| Crystal | Symmetry | Theory | Result |
|---|---|---|---|
| MgRu2O5 | Pmn21, #31 | r2SCAN | largest atomic magnetic moment 0.95 μ_B; μ_0M_s 0.00 T; abs((N_↑ − N_↓)/(N_↑ + N_↓)) at E_F 0.00 % |
| CoAlB3O7(OH) | P-43m, #215 | the RPA on the volume (on r²SCAN's orbitals) | RPA equilibrium volume 7.15 Å³ per atom |
| AgVNO5 | Cmmm, #65 | r²SCAN+U+rVV10 | formation energy from the elements -1.06 eV atom⁻¹ |
| TiVCrC(110) | P4/nmm, #129 | r2SCAN | electron work function 4.39 eV |
| Cu2Ti2O5 | P-1, #2 | r2SCAN | magnetic moment per atom 0.00 μB/atom |
| ScCoPdIn | P4/nmm, #129 | r2SCAN | theoretical density 8.22 g/cm^3; decomposition energy ΔE_d (compound minus competing phases) 34 meV/atom; cohesive energy (E_coh) 4.39 eV atom⁻¹; DOS(E_F) 0.38 per eV per atom |
| ScSnSbS5 | P21/m, #11 | r²SCAN+rVV10 | formation energy from the elements -0.97 eV atom⁻¹ |
| Ba2TiO4 | I4/mmm, #139 | DD-RSH-CAM with spin-orbit coupling | computed E_gap 4.52 eV |